Calculated properties

With DFT (LDA), we obtain for the (010) surface of BiIn3Se [P21/m, monoclinic] (8.9 Å film) (remark: doubtful: it includes the strain energy of another functional's geometry) a surface energy of 0.40 J m-2.
With DFT-HSE06, we obtain for the (110) surface of AuRhMg2 [P4/mmm, tetragonal] (13.7 Å film) (remark: doubtful: it includes the strain energy of another functional's geometry) a surface energy of 1.26 J m-2.
Calculations on the (100) surface of PbBa2F6 [Immm, orthorhombic] (8.6 Å film) with PET-MAD-S 1.6 (machine-learned potential) yield a surface energy of 0.46 J m-2.
Calculations on the (100) surface of CaRuIrSi2 [I-4m2] (4.1 Å film) with rev-vdW-DF2 (remark: doubtful: it includes the strain energy of another functional's geometry) yield a surface energy of 2.09 J m-2.